InGaZnO₄ in the amorphous phase, nearest metal to an H on metal at interstitial H (charge -1); HSE06 on r2SCAN geometries (remark: such values missed their lab check; a learned potential made the glass; some sites aren't minima in HSE06; some sites include a lasting rearrangement of the glass; most sites probably have a lower form); ⁷¹Ga QCC magnitude (C_Q), avg. of 17 sites where the metal is Ga 20.0 MHz; smallest absolute ⁷¹Ga NQCC (C_Q) across 17 sites where that atom is Ga 6.7 MHz; ⁷¹Ga QCC magnitude (C_Q), max. of 17 sites where the metal is Ga 37.7 MHz; 1σ spread in the absolute ⁷¹Ga quadrupole coupling constant C_Q across 17 sites where the atom is Ga 9.5 MHz; size of the quadrupole coupling C_Q of ⁷¹Ga (mean over the 8 sites where it's bonded to 3 O and 1 H) 20.1 MHz; size of the quadrupole coupling C_Q of ⁷¹Ga (mean over the 7 sites where it's bonded to 4 O and 1 H) 23.0 MHz